| Formula | Space group | System | Theory | Near-Fermi-level density of states (DOS, window half-width ≈ 0.2 eV) [states/eV per atom] |
|---|---|---|---|---|
| MgVGe | P4/nmm | (100) surface, 9.5 Å film | HSE | 0.359 |
| tetragonal Pt₂AuZn₃ | P4/mmm, #123 | - | r²SCAN | 0.244 |
| Ta3Nb8 | C2/m | (001) surface, 18.6 Å film | rev-vdW-DF2 | 1.365 |
| MgLa₂Ga₂ | - | (100)-cut slab, thickness ≈ 8 Å, indices referred to the ordered cell, Si substituted for the outermost Ga | GGA-PBEsol | 0.806 |